Computed values

PBE0-D3(BJ) run on gaseous MnBr2 finished: Mn-Br distance (centre to ligand) = 2.317 Å, intrinsic atomic orbital charge on the central Mn = 1.23 e, Bader charge on the central Mn = 1.26 e
ωB97X-D3(BJ) run on gaseous MnBr3, name: manganese tribromide finished: Mn-Br distance (center to ligand) = 2.280 Å, smallest Br-Mn-Br angle = 107 degrees, largest Br-Mn-Br angle = 146 degrees
ωB97X-D3(BJ) run on gaseous MnBr(CO)⁻, quartet, anion of: bromo(carbonyl)manganese (remark: the ion may have a lower form) finished: Mn-Br distance = 2.428 Å, Mn-C distance = 1.788 Å, Br-Mn-C angle = 180 degrees
ωB97X-D3(BJ) run on gaseous MnBr3⁻, sextet, anion of: manganese tribromide finished: Mn-Br distance (center to ligand) = 2.435 Å, Br-Mn-Br angle = 120 degrees